Calculations on a Ga atom (bonded to 4 O; 2.69 Å from the defect) at interstitial H (charge -1; as H on metal; nearest metals Zn at 1.6 Å, Ga at 1.8 Å, Ga at 2.7 Å, Ga at 3.4 Å and Ga at 3.4 Å) in amorphous multicomponent oxide with In, Ga and Zn cations in a mole ratio of 1:4:1 with r2SCAN (remark: not checked against measurements; a learned potential made the glass; usually not the lowest form at this charge; without the cell's charged background, about 0.2 eV higher per unit of positive charge; with the core hole its sign may differ) yield an initial-state Ga 1s binding-energy shift (relative to its element's mean in the defect-free film) of 0.02 eV and an initial-state Ga 1s binding-energy shift (relative to the same atom without the defect) of -0.22 eV.
Calculations on the reaction O-H* + HfCp(NMe2)3 → O-Hf(C5H5)(NMe2)2* + HNMe2 (HfCp(NMe2)3 = (cyclopentadienyl)tris(dimethylamido)hafnium) at a full inhibitor layer of trimethoxy(propyl)silane (bound by Si(nPr)(OMe)3 + H* → SiC5H13O2* + CH4O; 2.8 per nm²) on a-SiO$_2$ (4.1 OH/nm²) (surface cell area 1.45 nm², p = 10 Pa) with transition-state theory on r2SCAN+rVV10 (remark: not checked against measurements; a higher saddle may lie on the way; a spectator ligand has slipped on or left its metal; no saddle was found; one patch of a glass that a learned potential made; the products lie above the transition state; the slab has a lower form; with estimated vibrations) yield a log10 of the net rate per site in s⁻¹, ignoring competing reactions (150 °C) of -33.0, a log10 of the net rate per site in s⁻¹, ignoring competing reactions (250 °C) of -27.5 and a log10 of the net rate per site in s⁻¹, ignoring competing reactions (350 °C) of -23.7.
Calculations on a Ga atom (neighbours O at 1.83, 1.84 and 1.90 Å; H at 1.64 Å; nearest metal Zn at 2.84 Å; 1.64 Å from the defect) at an O vacancy holding two H (charge +2; as one H on metal and a hydroxyl; the missing O was bonded to 2 Ga and 1 Zn; nearest metals Ga at 1.8 Å, Ga at 1.9 Å, Zn at 2.1 Å, Ga at 2.5 Å and Ga at 3.7 Å) in amorphous In-Ga-Zn oxide (In:Ga:Zn = 2:1:1) with HSE06 ΔSCF on r2SCAN geometries (remark: not checked against measurements; a learned potential made the glass; without the cell's charged background, about 0.2 eV higher per unit of positive charge) yield a core-level Ga 2p binding-energy shift (relative to its element's mean in the defect-free film) of 0.38 eV.
Calculations on the gas-phase dissociative ionization e⁻ + MgCl(NH2) → Mg(NH2)⁺ + Cl + 2 e⁻ with B2GP-PLYP-D3(BJ)//ωB97X-D3(BJ) (remark: not checked against measurements) yield a thermochemical threshold energy at 0 K of 11.91 eV.
With transition-state theory on PBE0-D3(BJ), we obtain for the gas-phase reaction ZnEt2 + H2S → ZnEt(SH) + C2H6 (remark: not checked against measurements; the barrier from the reactants' complex may be much higher) a log10 of the rate per molecule in s⁻¹ under 100 Pa of the co-reactant (200 °C) of -3.5, a log10 of the rate per molecule in s⁻¹ under 100 Pa of the co-reactant (300 °C) of -2.5 and a log10 of the rate per molecule in s⁻¹ under 100 Pa of the co-reactant (400 °C) of -1.7.
Calculations on a C atom (bonded to 3 H and Si; one of 4 alike) of intact adsorbed SiMe3(NHSiMe3) on distorted form of the adsorbate-free c-TaN(100) surface (surface coverage 0.65 nm⁻²) with PBEsol ΔSCF on r2SCAN+rVV10 geometries (remark: not checked against measurements; the thin slab distorts; the surface is metastable, as it has a lower form; the slab is probably too thin, so it may be 0.4 eV off; at best metastable, as a reacted form is lower; the hole is probably overscreened in this small cell) yield a core-level C 1s binding-energy shift (relative to C bonded to 3 H and Si in gaseous SiMe3(NHSiMe3), after adding the adsorbate-free surface's work function) of -0.43 eV.
With transition-state theory with Eckart tunneling on PW6B95-D3(BJ)//ωB97X-D3(BJ), we obtain for the gas-phase ligand exchange IrCp(CO)2 + AlH3 → IrH(CO)2 + AlH2Cp (remark: not checked against measurements; in ωB97M-V at 300 °C it's limited by the products' separation, so only an upper bound; one step's saddle wasn't found in DFT) a log10 of the rate constant in cm³ molecule⁻¹ s⁻¹ (100 °C, high-pressure limit) of -21.8, a log10 of the rate constant in cm³ molecule⁻¹ s⁻¹ (200 °C, high-pressure limit) of -18.7, a log10 of the rate constant in cm³ molecule⁻¹ s⁻¹ (300 °C, high-pressure limit) of -17.1 and a log10 of the rate constant in cm³ molecule⁻¹ s⁻¹ (400 °C, high-pressure limit) of -16.5.
With r2SCAN, we obtain for $\mathrm{Li_{Ru}}$ in B2 RuAl (remark: not checked against measurements) a relaxation volume of 1.6 Å³, a slope of the formation energy with tensile biaxial strain in the (001) plane of -24 meV/% and a slope of the formation energy with tensile strain under uniaxial stress along [100] of -8 meV/%.